Formula  Space group  Case  Method  Remark  Result
an adlayer of MeCp on Si-terminated HfSi(210) (axes b < c < a)  -  2.14 nm² cell  rev-vdW-DF2  -  Φ(θ = 1.9 nm⁻²) 3.86 eV; adsorbate Bader charge, averaged over the adlayer, at 1.9 adsorbates/nm² -0.56 e; Φ(θ = 2.3 nm⁻²) 3.77 eV; adsorbate Bader charge, averaged over the adlayer, at 2.3 adsorbates/nm² -0.57 e; Φ(θ = 2.8 nm⁻²) 3.68 eV; adsorbate Bader charge, averaged over the adlayer, at 2.8 adsorbates/nm² -0.57 e
MgO  -  Tc substitutional on Mg, charge +3, spin 1, about D4h symmetry, nucleus: O with 1 Tc at 1.93 Å and 5 Mg at 2.18 to 2.36 Å, 1.93 Å from the atom with the most spin, mean of 4 alike  DFT-HSE06  -  ¹⁷O Fermi contact term -1.51 MHz; ¹⁷O dipolar hyperfine coupling T (A∥ = a_iso + 2T) -6.54 MHz; ¹⁷O quadrupolar coupling constant CQ 2.53 MHz; asymmetry parameter η 0.56; spin-up minus spin-down electron count in the atom's Voronoi cell 0.053 electrons; l = 1 component of the spin population in the atom's PAW sphere 0.030 electrons
Au substituted at the Ti position in non-crystalline Ti47N33O20  -  site average  DFT-r2SCAN  not checked against measurements; a learned potential made the glass; some hops don't start from their lowest state; only 2 sites gave a value; sites were chosen for an easy hop of the host's atom  Em (hop into adjacent Ti vacancy) 1.04 eV
antipolar o-Hf0.5Zr0.5O2 (001) film (Pbca, freestanding, 6 cation layers thick)  -  indices based on a 10.0 × 5.2 × 5.1 Å cell, Hf/Zr alternating planes, bare surfaces, 2 Y at Hf sites with 1 V_O per 53 Å² cell, dopants in the central layers  r2SCAN+rVV10  not checked against measurements  mean CN_eff(Y) 7.0; mean distance from Y to its bonded neighbours 2.290 Å; mean QTAIM charge of Y 2.25 e; shortest interatomic distance d(Y–Y) 4.85 Å; minimum distance r_min from Y to the O vacancy site 3.25 Å; mean bond-vector change far from the dopant atoms 0.13 Å
gas-phase dissociative electron attachment e⁻ + CoCp(py) → CoCp⁻ + pyridine  -  py: pyridine  r2SCAN-D4//ωB97X-D3(BJ)  not checked against measurements; a structure keeps a stray imaginary mode  reaction threshold energy from thermochemistry at 0 K 0.82 eV
amorphous ternary oxide containing gallium and zinc in a mole ratio of 5 to 1  -  O atom (bonded to 2 Ga and 2 Zn; to 2 Ga and 1 Zn without the defect; 2.91 Å from the defect) at interstitial H (charge -1; as H on metal; nearest metals Ga at 1.7 Å, Zn at 1.7 Å, Ga at 3.0 Å, Ga at 3.1 Å and Ga at 3.2 Å)  LAK on r2SCAN geometries  such values missed their lab check; a learned potential made the glass; usually not the lowest form at this charge; includes a lasting rearrangement of the glass  ¹⁷O quadrupole coupling C_Q (eQV_zz/h) -3.43 MHz
monoclinic HfO2  P21/c  Si on Hf's site next to W on Hf's site, charge +1, C1 symmetry  DFT-r2SCAN  -  mean separation of the defect's silicon atom from 3 neighbouring oxygen atoms 1.662 Å; total spin moment m_spin 1 μ_B
amorphous In-Ga-Zn-O (In:Ga:Zn = 1:4:1)  -  O atom (neighbours Zn at 1.95 Å (which has 5 O), Ga at 1.98 Å (5 O), Ga at 1.99 Å (5 O), Ga at 2.02 Å (5 O)), quenched, defect-free, sample ID 6, 1 eV broadening applied, energy calibrant: measured ZnO peak  LAK with a full core hole on r2SCAN geometries  such values missed their lab check; a learned potential made the glass  O K-edge absorption threshold (taken at a cross-section of 0.25 Mb) 532.82 eV; O K-edge XAS centroid (528–548 eV) 539.08 eV; E_peak (O K-edge XAS, peak 1 of 2) 535.1 eV; energy position of oxygen K-edge XANES peak 2 of 2 538.6 eV
one Cd atom on a free-standing 1H-WS2 sheet with an O impurity on one S site of the upper surface  -  -  RPBE on r2SCAN+rVV10 geometries  the same calculation in r2SCAN+rVV10 missed its lab check  binding energy at the most stable site, relative to the free atom (positive = bound) -0.23 eV; saddle-point energy for permeation relative to the free atom 9.48 eV; energy change from an adatom on the pristine sheet to the most stable site 0.08 eV; ΔETS for passing through the sheet (ref. adatom on pristine sheet) 9.33 eV
low-density a-InGaZnO4 (ρ = 5.24 g/cm³)  -  Zn atom (bonded to 4 O and 1 H; to 4 O without the defect; 1.94 Å from the defect) at an O vacancy with one H 3.1 Å away (charge -1; as H on metal; the missing O was bonded to 1 In, 2 Ga and 1 Zn; the metals nearest to the vacant site are Zn at 1.6 Å, In at 2.0 Å, Ga at 2.3 Å, In at 3.2 Å and Ga at 3.4 Å)  HSE06 on r2SCAN geometries  such values missed their lab check; a learned potential made the glass; it may ionize in a larger cell; metals trap two of the electrons, and in HSE06 such forms are almost never as stable as charge +1  ⁶⁷Zn quadrupole coupling constant (C_Q) 39.5 MHz
clean ZrN(100) surface  -  ordered monolayer of the thiol C4H10S (R-SH → RS* + ½ H2, R = butyl), grafting density 3.82 molecules/nm², 2 per simulation cell  rev-vdW-DF2  this kind of calculation missed its lab check; such tilts were far too large  tail tilt ⟨θ⟩ from the surface normal 57.5 °
AlN  -  Au interstitial, charge state +1, free-carrier scattering neglected, defect concentration 1 × 10²⁰ cm⁻³  PBEsol (partly with r2SCAN force constants) + T-matrix and Boltzmann transport  the same calculation in r2SCAN missed its lab check on dopants that give free carriers; the defect's scattering is probably a little low; rough, as an atom is too loosely held to be harmonic  ⟨τph-def⁻¹⟩ at 2 THz (IFC perturbation only) 1.3 ns⁻¹; ⟨τph-def⁻¹⟩ at 3 THz (IFC perturbation only) 12 ns⁻¹; ⟨τph-def⁻¹⟩ at 4 THz (IFC perturbation only) 110 ns⁻¹; ⟨τph-def⁻¹⟩ at 6 THz (IFC perturbation only) 150 ns⁻¹; ⟨τph-def⁻¹⟩ at 8 THz (IFC perturbation only) 170 ns⁻¹; ⟨τph-def⁻¹⟩ at 12 THz (IFC perturbation only) 210 ns⁻¹
quartz (SiO2)  P3221  S–Sn defect pair (S_{O}–Sn_{Si}), spin state with total moment 0 μB for defect charge 0 and 1 μB for defect charge -1  DFT-r2SCAN  one vibration describes it poorly; such barriers missed their lab check, and real ones can be far lower  classical electron-capture energy barrier from the crossing of the configuration-coordinate curves, initial charge 0 0.01 eV; Marcus electron-capture barrier, q = 0 0.01 eV; Marcus-theory energy barrier to hole capture, initial charge -1 1.76 eV
reactant complex of the gas-phase oxidative addition RhCp + HBr → RhHCpBr  -  triplet state  ωB97X-D3(BJ)  -  Br–H distance (bond broken in the reaction) 1.43 Å; Mayer bond order (MBO) of the Br–H bond cleaved during the reaction 0.94; Rh–Br separation for the bond created by the reaction 2.52 Å; Mayer bond index of the Rh-Br bond that the reaction creates 0.43; Rh–H separation for the bond created by the reaction 3.24 Å; Mayer bond index of the Rh-H bond that the reaction creates 0.00
slab of Si(100)-(2×1) with each dimer atom capped by one H and 6.8 caps per nm² subsequently exchanged for I  -  recoil ejection of SiI from the surface, one run with SiI recoiling as a unit at an initial 27.43 eV along the outward normal, bound to the surface by 3 Si–Si bonds, its Si starting 2.45 Å below the uppermost atom, 1.18 nm² supercell at 0 K  r2SCAN molecular dynamics  -  change in potential energy ΔU at t = 9.01 fs 0.88 eV; change in potential energy ΔU at t = 18.32 fs 2.60 eV; change in potential energy ΔU at t = 27.76 fs 4.09 eV; change in potential energy ΔU at t = 37.35 fs 4.99 eV; change in potential energy ΔU at t = 47.11 fs 5.77 eV; change in potential energy ΔU at t = 57.09 fs 6.53 eV
half a monolayer of O in threefold-hollow sites on Mo(110), 2×1  -  band of the C-H stretch of CH3 bonded to N (the higher in wavenumber of 2 such; one mode per cell) at the reacting site after the step SiMe3(NMe2) → SiMe3* + NMe2*, 1.1 nm² per periodic cell  rev-vdW-DF2  the product may have lower forms  average bond length for the stretching mode 1.107 Å